Compound & Symmetry & Theory & Result \\
\hline
Cu$_3$PO$_4$F$_3$ & R3, no. 146 & DFT-r2SCAN & CBM effective mass 5.80 m_0 \\
Mg$_4$Sb$_2$O$_9$ & P$\bar{1}$, no. 2 & DFT-r2SCAN & d$_{NN}$(Sb–O) 1.90 Å; d$_{NN}$(Mg–O) 1.98 Å \\
BaPt2Sn2 & C2/m & DFT-r2SCAN & resistivity × MFP, worst axis 24.9 ×10⁻¹⁶ Ω m² \\
Pt$_2$RhY$_5$ & Pbam, no. 55 & DFT-r2SCAN & plasma frequency ω$_p$ 2.41 eV; RMS Fermi velocity 2.76 ×10⁵ m/s; figure of merit ρ$_{0λ}$ 25.9 ×10⁻¹⁶ Ω m²; smallest principal plasma frequency 2.02 eV; max. plasma freq. 2.88 eV; figure of merit ρλ along the optimal transport axis 19.0 ×10⁻¹⁶ Ω m² \\
Dy3SnC & Pm-3m & DFT-r2SCAN & imaginary part of the interband dielectric function at 3 eV 11; imaginary part of the interband dielectric function at 5 eV 6.2 \\
VCuAu2 & P4/mmm & DFT-r2SCAN & L* value 83; redness (a*) -1; CIELAB b* 2; chroma C* 2 \\
C$_{10}$H$_8$Cl$_2$CoN$_2$ & P$\bar{1}$, no. 2 & r2SCAN+rVV10 & electron m* at 11° relative to [110] 11 m_0; electron m* at 27° relative to [1$\bar{1}$$\bar{1}$] 19 m_0; electron m* at 17° relative to [101] 36 m_0 \\
SnRuFeNb & F$\bar{4}$3m, no. 216 & DFT-r2SCAN & number of 5s electrons per tin atom in filled states 1.2; DOS-weighted average of E − E$_F$ over occupied Sn 5s states -9.02 eV; number of 5p electrons per tin atom in filled states 2.9; DOS-weighted average of E − E$_F$ over occupied Sn 5p states -4.18 eV \\
Cu$_2$ZrAs$_2$ & P$\bar{3}$m1, no. 164 & DFT-r2SCAN & volume 17.1 Å^3/atom \\
Cu$_2$RbH$_3$Se$_2$O$_{10}$ & C2/m, no. 12 & r2SCAN+U & mean Cu spin magnetic moment including the spin polarization it induces 1 Bohr magnetons \\
Hf2Ni9As & P4/mmm & DFT-r2SCAN & average volume of hafnium atoms by Bader partitioning 11.8 Å³; average volume of nickel atoms by Bader partitioning 11.9 Å³; average volume of arsenic atoms by Bader partitioning 14.4 Å³ \\
NbZr$_4$C$_5$ & I4/mmm, no. 139 & DFT-r2SCAN & average volume of zirconium atoms by Bader partitioning 11.3 Å³; average volume of niobium atoms by Bader partitioning 11.6 Å³; average volume of carbon atoms by Bader partitioning 14.0 Å³ \\